{"compound": "PbF2", "space_group": "P212121", "system": "(001) surface, 12.1 Å film", "method": "GGA-PBEsol", "γ_surf [J m⁻²]": 0.31}